Calculations on monoclinic ordered Ba<sub>0.2</sub>Sr<sub>0.8</sub>O (space group C2/m) with r2SCAN+rVV10 yield an atomic volume of 17.8 A^3/atom.
With r2SCAN, we obtain for tetragonal ordered BeSn<sub>0.5</sub>Si<sub>0.5</sub>As<sub>2</sub>(1 1 0) (space group I-4) an E<sub>surf</sub> of 0.89 J/m².
Calculations on the (010) surface of CdSc22TcSe24S24 (space group P1) with r2SCAN yield an E<sub>surf</sub> of 0.30 J/m².
With r2SCAN, we obtain for hexagonal Fe<sub>4</sub>GaSb (space group P-62m) an atomic volume of 16.4 A^3/atom.